Computed values

At the r2SCAN meta-GGA level, PtFe₂Ti (space group P4/mmm, tetragonal) shows a reflectance (450 nm) of 58 %, a reflectance (550 nm) of 65 %, a reflectance (633 nm) of 62 % and a reflectance (650 nm) of 62 %.